Calculated properties

Calculations on CsK3Au2BiSb (space group Pm) with GGA-PBEsol yield an electron band mass of 0.31 m₀.

With SCAN, we obtain for NaFeO6I (space group P312) an electron band mass of 2.59 m₀.

Calculations on InGaAlBAs2N2 (space group P1) with TASK (remark: doubtful: the gap is so narrow that the bands may be inverted) yield an electron band mass of 0.24 m₀.

Calculations on Ca6SnSe2S6 (space group Fm-3m) with TPSS yield an electron band mass of 0.38 m₀.

Calculations on SrPb5Se6 (space group C2/m) with r2SCAN+SOC yield an electron band mass of 0.15 m₀.

Calculations on MgAg2SiSe4 (space group I-42m) with DFT-LDA yield an electron band mass of 0.10 m₀.

With TASK, we obtain for InAlPSb (space group P222_1) an electron band mass of 0.20 m₀.

Calculations on Al5P2As2Sb (space group Imm2) with GGA-PBEsol yield an electron band mass of 0.35 m₀.

Calculations on NaLiIn2Se4 (space group I-4) with r²SCAN yield an electron band mass of 0.25 m₀.

With GGA-PBEsol, we obtain for LuZnPO (space group R-3m) an electron band mass of 0.32 m₀.

With GGA-PBEsol, we obtain for Na2Mg2AsSb (space group P4mm) an electron band mass of 0.14 m₀.

Calculations on Cs5CuAs2 (space group R-3m) with DFT-LDA yield an electron band mass of 0.21 m₀.

Calculations on In5GaAl2O12 (space group P1) with DFT-LDA yield an electron band mass of 0.22 m₀.

Calculations on Zn2AlIn3O8 (space group R-3m) with r²SCAN yield an electron band mass of 0.25 m₀.

With r2SCAN+D3(BJ), we obtain for LuBiO2I2 (space group P4mm) an electron band mass of 0.27 m₀.

Calculations on Pt2Te2ClF3 (space group P1) with rVV10 (remark: doubtful) yield an electron band mass of 0.59 m₀.